aluminum nitride, (B_Al + Ge_Al) complex, charge 0, spin 1/2, about C1 symmetry, nucleus: N with 1 B at 1.58 Å, 2 Al at 1.93 to 1.95 Å and 1 Ge at 2.08 Å, 2.08 Å from the atom with the most spin; hybrid DFT (HSE06) (remark: this charge is never the stable one); a_iso(¹⁴N) 97.3 MHz; ¹⁴N anisotropic hyperfine constant b (A∥ = a + 2b) 10.5 MHz; e²Qq/h (¹⁴N) -1.15 MHz; quadrupolar asymmetry parameter ηQ 0.72; atomic spin population (Voronoi partitioning) 0.212 electrons; local s-channel spin population (PAW-sphere projection) 0.033 electrons